Simulation summary

According to scalar-relativistic r2SCAN, the Ag + Sn system (two neutral atoms in free space) (lowest electronic state found, classical scattering by the repulsive part of the potential, Ag striking Sn at rest, by laboratory energy) (remark: not checked against measurements) has a nuclear stopping cross section at 191 eV of 511 eV Å², a nuclear stopping cross section at 573 eV of 1000 eV Å², a nuclear stopping cross section at 1909 eV of 1870 eV Å² and a nuclear stopping cross section at 5726 eV of 3070 eV Å². According to scalar-relativistic r2SCAN, the N + Se system (two neutral atoms in free space) (lowest electronic state found, classical scattering by the repulsive part of the potential, Se striking N at rest, by laboratory energy) (remark: not checked against measurements) has a nuclear stopping cross section at 664 eV of 417 eV Å², a nuclear stopping cross section at 1991 eV of 720 eV Å², a nuclear stopping cross section at 6638 eV of 1100 eV Å² and a nuclear stopping cross section at 19914 eV of 1450 eV Å². According to scalar-relativistic r2SCAN, an isolated pair of neutral Li and Ar atoms (lowest electronic state found, classical scattering by the repulsive part of the potential, Ar striking Li at rest, by laboratory energy) (remark: not checked against measurements) has a nuclear stopping cross section at 676 eV of 287 eV Å², a nuclear stopping cross section at 2027 eV of 377 eV Å², a nuclear stopping cross section at 6756 eV of 466 eV Å² and a nuclear stopping cross section at 20269 eV of 445 eV Å². According to scalar-relativistic r2SCAN, the V + Pd system (two neutral atoms in free space) (lowest electronic state found, classical scattering by the repulsive part of the potential, V striking Pd at rest, by laboratory energy) (remark: not checked against measurements) has a nuclear stopping cross section at 148 eV of 245 eV Å², a nuclear stopping cross section at 444 eV of 470 eV Å², a nuclear stopping cross section at 1479 eV of 885 eV Å² and a nuclear stopping cross section at 4436 eV of 1380 eV Å². At the scalar-relativistic r2SCAN level, the P + Se system (two neutral atoms in free space) (lowest electronic state found, classical scattering by the repulsive part of the potential, P striking Se at rest, by laboratory energy) (remark: not checked against measurements) shows a nuclear stopping cross section at 139 eV of 202 eV Å², a nuclear stopping cross section at 418 eV of 346 eV Å², a nuclear stopping cross section at 1392 eV of 577 eV Å² and a nuclear stopping cross section at 4177 eV of 809 eV Å². According to scalar-relativistic r2SCAN, the Nb + Ir system (two neutral atoms in free space) (lowest electronic state found, classical scattering by the repulsive part of the potential, Nb striking Ir at rest, by laboratory energy) (remark: not checked against measurements) has a nuclear stopping cross section at 148 eV of 312 eV Å², a nuclear stopping cross section at 445 eV of 639 eV Å², a nuclear stopping cross section at 1483 eV of 1270 eV Å² and a nuclear stopping cross section at 4450 eV of 2140 eV Å². At the scalar-relativistic r2SCAN level, the Cu + Sn system (two neutral atoms in free space) (lowest electronic state found, classical scattering by the repulsive part of the potential, Cu striking Sn at rest, by laboratory energy) (remark: not checked against measurements) shows a nuclear stopping cross section at 154 eV of 303 eV Å², a nuclear stopping cross section at 461 eV of 587 eV Å², a nuclear stopping cross section at 1535 eV of 1060 eV Å² and a nuclear stopping cross section at 4606 eV of 1700 eV Å². According to scalar-relativistic r2SCAN, an isolated pair of neutral B and Si atoms (lowest electronic state found, classical scattering by the repulsive part of the potential, Si striking B at rest, by laboratory energy) (remark: not checked against measurements) has a nuclear stopping cross section at 360 eV of 248 eV Å², a nuclear stopping cross section at 1079 eV of 361 eV Å², a nuclear stopping cross section at 3598 eV of 483 eV Å² and a nuclear stopping cross section at 10794 eV of 492 eV Å². At the scalar-relativistic r2SCAN level, an isolated pair of neutral Be and Sb atoms (lowest electronic state found, classical scattering by the repulsive part of the potential, Sb striking Be at rest, by laboratory energy) (remark: not checked against measurements) shows a nuclear stopping cross section at 1451 eV of 470 eV Å², a nuclear stopping cross section at 4353 eV of 767 eV Å², a nuclear stopping cross section at 14511 eV of 1120 eV Å² and a nuclear stopping cross section at 43532 eV of 1390 eV Å². At the scalar-relativistic r2SCAN level, an isolated pair of neutral Kr and Sn atoms (lowest electronic state found, classical scattering by the repulsive part of the potential, Sn striking Kr at rest, by laboratory energy) (remark: not checked against measurements) shows a nuclear stopping cross section at 242 eV of 614 eV Å², a nuclear stopping cross section at 725 eV of 1130 eV Å², a nuclear stopping cross section at 2417 eV of 2090 eV Å² and a nuclear stopping cross section at 7250 eV of 3280 eV Å². At the scalar-relativistic r2SCAN level, the Sc + Ru system (two neutral atoms in free space) (lowest electronic state found, classical scattering by the repulsive part of the potential, Sc striking Ru at rest, by laboratory energy) (remark: not checked against measurements) shows a nuclear stopping cross section at 144 eV of 223 eV Å², a nuclear stopping cross section at 433 eV of 436 eV Å², a nuclear stopping cross section at 1445 eV of 820 eV Å² and a nuclear stopping cross section at 4334 eV of 1240 eV Å². According to scalar-relativistic r2SCAN, the Ar + Ge system (two neutral atoms in free space) (lowest electronic state found, classical scattering by the repulsive part of the potential, Ge striking Ar at rest, by laboratory energy) (remark: not checked against measurements) has a nuclear stopping cross section at 282 eV of 482 eV Å², a nuclear stopping cross section at 845 eV of 822 eV Å², a nuclear stopping cross section at 2818 eV of 1360 eV Å² and a nuclear stopping cross section at 8454 eV of 1990 eV Å². At the scalar-relativistic r2SCAN level, the Zr + La system (two neutral atoms in free space) (lowest electronic state found, classical scattering by the repulsive part of the potential, Zr striking La at rest, by laboratory energy) (remark: not checked against measurements) shows a nuclear stopping cross section at 166 eV of 437 eV Å², a nuclear stopping cross section at 497 eV of 837 eV Å², a nuclear stopping cross section at 1657 eV of 1520 eV Å² and a nuclear stopping cross section at 4970 eV of 2460 eV Å². According to scalar-relativistic r2SCAN, an isolated pair of neutral He and La atoms (lowest electronic state found, classical scattering by the repulsive part of the potential, La striking He at rest, by laboratory energy) (remark: not checked against measurements) has a nuclear stopping cross section at 3570 eV of 380 eV Å², a nuclear stopping cross section at 10711 eV of 576 eV Å², a nuclear stopping cross section at 35704 eV of 763 eV Å² and a nuclear stopping cross section at 107111 eV of 864 eV Å². At the scalar-relativistic r2SCAN level, the P + Zr system (two neutral atoms in free space) (lowest electronic state found, classical scattering by the repulsive part of the potential, P striking Zr at rest, by laboratory energy) (remark: not checked against measurements) shows a nuclear stopping cross section at 134 eV of 197 eV Å², a nuclear stopping cross section at 402 eV of 355 eV Å², a nuclear stopping cross section at 1340 eV of 569 eV Å² and a nuclear stopping cross section at 4019 eV of 813 eV Å². At the scalar-relativistic r2SCAN level, an isolated pair of neutral Mn and Fe atoms (lowest electronic state found, classical scattering by the repulsive part of the potential, Mn striking Fe at rest, by laboratory energy) (remark: not checked against measurements) shows a nuclear stopping cross section at 198 eV of 283 eV Å², a nuclear stopping cross section at 595 eV of 540 eV Å², a nuclear stopping cross section at 1984 eV of 996 eV Å² and a nuclear stopping cross section at 5951 eV of 1580 eV Å². According to scalar-relativistic r2SCAN, the O + Zn system (two neutral atoms in free space) (lowest electronic state found, classical scattering by the repulsive part of the potential, O striking Zn at rest, by laboratory energy) (remark: not checked against measurements) has a nuclear stopping cross section at 124 eV of 87.6 eV Å², a nuclear stopping cross section at 373 eV of 150 eV Å², a nuclear stopping cross section at 1245 eV of 243 eV Å² and a nuclear stopping cross section at 3734 eV of 329 eV Å². According to scalar-relativistic r2SCAN, an isolated pair of neutral O and Na atoms (lowest electronic state found, classical scattering by the repulsive part of the potential, O striking Na at rest, by laboratory energy) (remark: not checked against measurements) has a nuclear stopping cross section at 170 eV of 136 eV Å², a nuclear stopping cross section at 509 eV of 214 eV Å², a nuclear stopping cross section at 1696 eV of 311 eV Å² and a nuclear stopping cross section at 5088 eV of 345 eV Å². According to scalar-relativistic r2SCAN, the Co + La system (two neutral atoms in free space) (lowest electronic state found, classical scattering by the repulsive part of the potential, La striking Co at rest, by laboratory energy) (remark: not checked against measurements) has a nuclear stopping cross section at 336 eV of 554 eV Å², a nuclear stopping cross section at 1007 eV of 1110 eV Å², a nuclear stopping cross section at 3357 eV of 2140 eV Å² and a nuclear stopping cross section at 10071 eV of 3440 eV Å². At the scalar-relativistic r2SCAN level, a homonuclear pair of neutral silicon atoms in isolation (lowest electronic state found, classical scattering by the repulsive part of the potential, Si striking Si at rest, by laboratory energy) (remark: not checked against measurements) shows a nuclear stopping cross section at 200 eV of 273 eV Å², a nuclear stopping cross section at 600 eV of 437 eV Å², a nuclear stopping cross section at 2000 eV of 677 eV Å² and a nuclear stopping cross section at 6000 eV of 803 eV Å². According to scalar-relativistic r2SCAN, an isolated pair of neutral Y and Xe atoms (lowest electronic state found, classical scattering by the repulsive part of the potential, Y striking Xe at rest, by laboratory energy) (remark: not checked against measurements) has a nuclear stopping cross section at 168 eV of 491 eV Å², a nuclear stopping cross section at 503 eV of 881 eV Å², a nuclear stopping cross section at 1677 eV of 1550 eV Å² and a nuclear stopping cross section at 5031 eV of 2470 eV Å². At the scalar-relativistic r2SCAN level, the N + As system (two neutral atoms in free space) (lowest electronic state found, classical scattering by the repulsive part of the potential, N striking As at rest, by laboratory energy) (remark: not checked against measurements) shows a nuclear stopping cross section at 119 eV of 75.5 eV Å², a nuclear stopping cross section at 356 eV of 129 eV Å², a nuclear stopping cross section at 1187 eV of 198 eV Å² and a nuclear stopping cross section at 3561 eV of 260 eV Å². At the scalar-relativistic r2SCAN level, the Sr + Cd system (two neutral atoms in free space) (lowest electronic state found, classical scattering by the repulsive part of the potential, Cd striking Sr at rest, by laboratory energy) (remark: not checked against measurements) shows a nuclear stopping cross section at 228 eV of 567 eV Å², a nuclear stopping cross section at 685 eV of 1060 eV Å², a nuclear stopping cross section at 2283 eV of 2010 eV Å² and a nuclear stopping cross section at 6849 eV of 3170 eV Å². According to scalar-relativistic r2SCAN, the Al + Rb system (two neutral atoms in free space) (lowest electronic state found, classical scattering by the repulsive part of the potential, Rb striking Al at rest, by laboratory energy) (remark: not checked against measurements) has a nuclear stopping cross section at 417 eV of 595 eV Å², a nuclear stopping cross section at 1250 eV of 965 eV Å², a nuclear stopping cross section at 4168 eV of 1540 eV Å² and a nuclear stopping cross section at 12503 eV of 2120 eV Å².